Calculated properties

Task: estimate the MACE-MPA-0 (machine-learned potential) result for Ca3MgS2O2 (space group No. 65).
Answer: G_VRH 53.11 GPa, polycrystalline Young's modulus (Hill) 129.4 GPa, ω_max(Γ) of the simulation cell 461.2 cm-1, VRH Poisson's ratio 0.218, polycrystalline longitudinal sound velocity 7.336 km s⁻¹ and isotropic aggregate VS 4.404 km s⁻¹

Task: estimate the MACE-MPA-0 (machine-learned potential) result for Mg3Y3Au2Ga (space group No. 189).
Answer: G_VRH 26.22 GPa, polycrystalline Young's modulus (Hill) 69.39 GPa, elastic stiffness c11 92.39 GPa, elastic stiffness c12 41.83 GPa, elastic stiffness c13 59.38 GPa and elastic stiffness c33 83.09 GPa

Task: estimate the MACE-MPA-0 (machine-learned potential) result for Mg4In4Sn (space group No. 139).
Answer: G_VRH 8.39 GPa, polycrystalline Young's modulus (Hill) 23.49 GPa, elastic stiffness c11 48.32 GPa, elastic stiffness c12 36.69 GPa, elastic stiffness c13 32.49 GPa and elastic stiffness c33 53.12 GPa

Task: estimate the MACE-MPA-0 (machine-learned potential) result for V3Pt5 (space group Amm2).
Answer: G_VRH 86.78 GPa, polycrystalline Young's modulus (Hill) 230.1 GPa, ω_max(Γ) of the simulation cell 199.6 cm-1, VRH Poisson's ratio 0.326, polycrystalline longitudinal sound velocity 4.585 km s⁻¹ and isotropic aggregate VS 2.330 km s⁻¹

Q: What does SevenNet-0 (machine-learned potential) give for Hf3VCo4Si4 (space group No. 6)?
A: The G_VRH is 54.84 GPa, the polycrystalline Young's modulus (Hill) is 150.4 GPa, the ω_max(Γ) of the simulation cell is 408.2 cm-1, the alloy formation enthalpy from the Pnma parent compounds HfCoSi and VCoSi is 3.282 meV/atom, the VRH Poisson's ratio is 0.372 and the polycrystalline longitudinal sound velocity is 5.366 km s⁻¹.

Q: What does MACE-MPA-0 (machine-learned potential) give for Sc5PS4 (space group No. 71)?
A: The G_VRH is 66.10 GPa, the polycrystalline Young's modulus (Hill) is 162.4 GPa, the VRH Poisson's ratio is 0.229, the polycrystalline longitudinal sound velocity is 7.248 km s⁻¹, the isotropic aggregate VS is 4.300 km s⁻¹ and the Debye temperature derived from elastic moduli is 542.6 K.

Task: estimate the Stillinger-Weber (force field) result for Cd3ZnSSe3 (space group No. 38).
Answer: G_VRH 33.44 GPa, polycrystalline Young's modulus (Hill) 84.72 GPa, VRH Poisson's ratio 0.267, polycrystalline longitudinal sound velocity 4.392 km s⁻¹, isotropic aggregate VS 2.478 km s⁻¹ and Debye temperature derived from elastic moduli 278.5 K

Task: estimate the PET-OMat-S (machine-learned potential) result for V5Ni (space group No. 65).
Answer: G_VRH 50.35 GPa, polycrystalline Young's modulus (Hill) 138.2 GPa, VRH Poisson's ratio 0.372, polycrystalline longitudinal sound velocity 6.077 km s⁻¹, isotropic aggregate VS 2.740 km s⁻¹ and Debye temperature derived from elastic moduli 391.9 K